Simulation summary

| Crystal | Space group | Case | Theory | Remark | Substitution energy E_sub [eV] |
|---|---|---|---|---|---|
| tetragonal La2Cu2O5 | P42/m, no. 84 | point defect Ba_La, on 1 of 8 sublattice sites | PET-OMat-S (machine-learned potential) | - | 3.2 |
| tetragonal Ga2SiTe | I-42d, no. 122 | point defect P_Si, on 1 of 8 sublattice sites | HSE | - | 0.1 |
| tetragonal Pd4NiCu3 | P4/mmm, no. 123 | point defect Li_Cu (site 2 of 3), on 1 of 12 sublattice sites | GGA-PBEsol | - | -0.7 |
| monoclinic NaTlS3 | Cm, no. 8 | point defect As_S (next to 2 S), on 1 of 18 sublattice sites | HSE | doubtful: it includes the strain energy of another functional's geometry | 0.1 |
| 3C-SiC | F-43m, no. 216 | point defect Li_Si, on 1 of 27 sublattice sites | GGA-PBEsol | doubtful | 5.5 |
| AgAuS | P21/m | P substituting for S, 1 in 12 | SG4 | doubtful: it includes the strain energy of another functional's geometry | 0.9 |
| rhombohedral CsBrF6 | R-3m, no. 166 | point defect I_Br, on 1 of 4 sublattice sites | r²SCAN | doubtful | -3.6 |
| trigonal In8Te3Se4S | P3m1, no. 156 | point defect Br_Se (site 3 of 4), on 1 of 12 sublattice sites | r2SCAN+D3(BJ)-ATM | doubtful: it includes the strain energy of another functional's geometry | 0.8 |
| monoclinic La4SbP2Se | P2/m, no. 10 | point defect C_P (site 1 of 2), on 1 of 8 sublattice sites | r2SCAN+D4 | - | 4.0 |
| tetragonal LaYPd5Ga2 | P4/mmm, no. 123 | point defect Si_Ga, on 1 of 8 sublattice sites | optB88-vdW | doubtful: it includes the strain energy of another functional's geometry | -0.3 |
| ZnAs2 | P21/c | Cd substituting for Zn (site 1 of 2), 1 in 16 | rev-vdW-DF2 | doubtful: it includes the strain energy of another functional's geometry | 0.5 |
| tetragonal AgCuZnSnTe4 | I-4, no. 82 | point defect Ga_Zn, on 1 of 5 sublattice sites | MACE-MPA-0 (machine-learned potential) | - | 0.2 |
| triclinic Ni3B | P1, no. 1 | point defect Cu_Ni (next to 3 B and 10 Ni), on 1 of 24 sublattice sites | GGA-PBEsol | - | 0.4 |
| tetragonal BaAg2Sn2 | I4/mmm, no. 139 | point defect La_Ba, on 1 of 5 sublattice sites | HSE | - | -0.3 |
| monoclinic La6BiSe5 | C2/m, no. 12 | point defect S_Se (site 1 of 3), on 1 of 15 sublattice sites | HSE | doubtful: it includes the strain energy of another functional's geometry | -0.3 |
| cryolite-type Na3ScF6 | - | point defect H_F (site 1 of 3), on 1 of 24 sublattice sites | r²SCAN | - | 5.3 |
| monoclinic Pb4SnS5 | C2/m, no. 12 | point defect As_S (next to 5 Pb and 1 Sn), on 1 of 15 sublattice sites | GGA-PBEsol | doubtful | 1.2 |
| triclinic Au2Cu13 | P-1, no. 2 | point defect Hg_Au, on 1 of 4 sublattice sites | r2SCAN+SOC | doubtful: it includes the strain energy of another functional's geometry | 0.6 |
| orthorhombic Sr2PdNi3Ge4 | C222, no. 21 | point defect Ga_Ge (site 1 of 3), on 1 of 12 sublattice sites | rev-vdW-DF2 | doubtful: it includes the strain energy of another functional's geometry | 0.1 |
| orthorhombic Cd3S2Te | Fdd2, no. 43 | point defect Cl_S (site 3 of 3), on 1 of 8 sublattice sites | r2SCAN+D3(BJ) | doubtful: it includes the strain energy of another functional's geometry | 0.9 |
| Mg6InSn | P4/mmm | Tl substituting for In, 1 in 8 | TM | doubtful: it includes the strain energy of another functional's geometry | 0.2 |
| UAu2Sn | R-3m | As substituting for Sn, 1 in 8 | DFT-LDA | doubtful: it includes the strain energy of another functional's geometry | 0.6 |
| orthorhombic GeGa2O4 | Ama2, no. 40 | point defect F_O (site 1 of 3), on 1 of 24 sublattice sites | HSE | doubtful: it includes the strain energy of another functional's geometry | 1.6 |
| monoclinic NaCr3O8 | C2/m, no. 12 | point defect P_O (site 3 of 3), on 1 of 24 sublattice sites | HSE | - | 4.9 |